Q: What does r2SCAN+rVV10 give for amorphous aluminum sodium oxide (Na/(Al+Na) = 0.35) (remark: a learned potential made the glass; this method failed its lab check; its conductivities tend to be low)?
A: The κ_AF at 300 K is 1.07 W/m·K and the α(300 K) is 0.474 mm²/s.

Q: What does r2SCAN+rVV10 give for amorphous tin gallium zinc oxide (Ga/(Sn+Ga+Zn) = 0.27, Zn/(Sn+Ga+Zn) = 0.1) (remark: a learned potential made the glass; this method failed its lab check; its conductivities tend to be low)?
A: The κ_AF at 300 K is 0.813 W/m·K and the α(300 K) is 0.324 mm²/s.